Mo(110)-(2×1)-O (θ = 1/2, 3-fold hollow sites), surface Mo atom (bonded to O and 10 Mo, and to O of the adsorbate; 1.1 Å below the adsorbate-free surface's top heavy atom) beside intact adsorbed MeOH, adsorption density 0.89 nm⁻²; r2SCAN ΔSCF on r2SCAN+rVV10 geometries; Mo 3d5/2 core-level binding energy relative to E_F (calibrated against one experimental peak): 228.19 eV; ΔE_B(Mo 3d5/2) relative to the substrate line: 0.30 eV; Mo 3d5/2 BE shift from the substrate line (initial-state part only): 0.44 eV; core-hole screening contribution to the Mo 3d5/2 BE shift relative to the substrate signal: -0.14 eV